Simulation summary

Task: estimate the PBEsol result for the band of the Si-H stretch of SiH bonded to three Si (4 modes per cell) on Si(100)-2×1 saturated with one NH2 and one H per dimer (NH2 groups aligned on one side of the row) (1.2 nm² cell) (remark: not checked against measurements; rough, from few k-points).
Answer: infrared intensity per cell, sum of the two in-plane polarizations 150 km/mol

Task: estimate the r2SCAN+rVV10 result for the band of the Si-O stretch of OH bonded to Hf and Si (mixed with the motion of the slab's own bonds; one mode per cell) at the reacting site after the step Hf-O-H* + SiH3(NiPr2) → Hf-O-SiH3* + HNiPr2 (earlier: HfCl4 binds at O-H and loses Cl as HCl, then H2O replaces the grafted group's Cl with OH, releasing HCl (three times)) on α-cristobalite SiO2(101) surface with 4.9 single silanol groups per nm² (1.6 nm² cell) (remark: not checked against measurements; the product may have lower forms).
Answer: out-of-plane IR intensity per cell 89 km/mol